Computed values

near-interface H interstitial in SiO₂/Si(111), 2.0 Å into the amorphous SiO2 from interface 2, bonded to 1 O at charge +1, bonded to 1 H at charge -1 by HSE06 hybrid DFT (remark: one site in one model; the defect moves or rebonds away from this site; this method missed its lab check) -> E − Ev of Si for the vertical -1 → 0 transition 0.51 eV, structural relaxation energy after vertical charging, q = -1 to q = 0 0.50 eV, configuration coordinate displacement ΔQ for the 0/-1 transition 3.2 amu^½ Å
vacant Si site near the boundary between Si₃N₄ and a Si(001) substrate, 1.1 Å into the Si from interface 2, at a site bonded to 2 N + 2 Si by HSE06 hybrid DFT (remark: one site in one model; includes a wider rearrangement of the stack; this method missed its lab check) -> E − Ev of Si for the vertical -1 → -2 transition 1.21 eV, structural relaxation energy after vertical charging, q = -1 to q = -2 0.34 eV, E − Ev of Si for the vertical -2 → -1 transition 0.58 eV, structural relaxation energy after vertical charging, q = -2 to q = -1 0.29 eV, configuration coordinate displacement ΔQ for the -1/-2 transition 2.3 amu^½ Å